a-Ta2O5 (4.7 OH/nm²), reaction O-H* + HfCp2Me2 → O-Hf(C5H5)Me2* + CpH (HfCp2Me2 = bis(cyclopentadienyl)dimethylhafnium), in-plane cell area 1.27 nm² | r2SCAN+rVV10 (remark: not checked against measurements; one patch of a glass that a learned potential made; the slab has a lower form) | reaction energy (from the separated reactants to the adsorbed products): -1.31 eV | reaction energy (from the separated reactants to the separated products): -0.52 eV | reaction energy (from the separated reactants to the separated products, with the surface annealed): -0.64 eV | desorption energy of the gaseous product: 0.79 eV